Calculated properties

Within HISS, the AsGaIn≡As• defect near the interface of Al$_2$O$_3$ on As-ended In$_{0.5}$Ga$_{0.5}$As(001) (1.4 Å into the In0.5Ga0.5As from interface 2, the lower As-terminated (001) face of In0.5Ga0.5As against Al2O3, total charge 0, reaction: among the atoms of As-Cl + H2O, a step that breaks As-Cl, Al-O, Al-O and O-H and forms As-O, O-H, O-Al, Al-Cl and Al-O) (remark: one path at one site in one model; an end point may not be fully relaxed; the path dips below its start; not checked against measurements) is found to have an energy of the initial state relative to the neutral passivated site alone and H2O in the gas of -0.55 eV.